First-principles data

| Compound | Space group | Functional | Result |
|---|---|---|---|
| HfBa2F8 | Cm | DFT-r2SCAN | Hf–F nearest-neighbor distance 2.01 Å; Ba–F nearest-neighbor distance 2.61 Å |
| ZrTlNaCl6 | P-31c | r²SCAN+rVV10 shifted to the HSE06 gap | refractive index at 589 nm (E ⊥ c) 1.89; index of refraction along c at a wavelength of 589 nm 1.90 |